crystal & symmetry & case & functional & result & experiment \\
\hline
L12 MnNi3 & Pm-3m & - & DFT-HSE06 & density of states within about 0.4 eV of the Fermi energy 0.373 states/eV per atom; degree of spin polarisation around E_F -41.10 %; maximum spin magnetic moment on a single atom 3.954 μB & ordered moment 3.18 μB (Cu3Au type, ordered, for Mn, 298 K, neutron diffraction) \\
Mg2LaZn3 & P6/mmm & - & r2SCAN+rVV10 & density of states within about 0.4 eV of the Fermi energy 0.403 states/eV per atom & - \\
monoclinic As4Te3 & C2/m & - & optB88-vdW & density of states within about 0.4 eV of the Fermi energy 0.190 states/eV per atom & - \\
Mg2YAu2 & I4/mmm & Ga substituting for Au, 1 in 10 & DFT-r2SCAN & density of states within about 0.4 eV of the Fermi energy 0.483 states/eV per atom & - \\